Computed values

According to RPBE//rev-vdW-DF2, Ir(acac)3* → Ir(acac)2* + acac* on CO-modified Ir(111) (CO coverage 3.7 nm⁻²) (1.61 nm² cell, acac: acetylacetonate) (remark: DFT didn't follow the whole path; the reactant is unbound in this method, so this means little) has an activation energy from the adsorbed reactant of 1.44 eV.